First-principles data

formula	symmetry	case	theory	remark	net magnetic moment of the simulation cell (spin only) [μB]	largest atomic spin magnetic moment [μB]
Ga$_2$SeS	P$\bar{3}$m1	neutral antisite Ga on the Se sublattice (Ga$_\text{Se}$) (site 1 of 2), 48 atoms per supercell	PBE+D3(BJ)	doubtful	0.122	0.014
chalcopyrite MgSnAs$_2$	-	neutral As vacancy (V$_\text{As}$), 32 atoms per supercell	RPBE	doubtful: the moment doesn't fit the electron count, so bands are partly filled on this k-mesh	0.746	0.137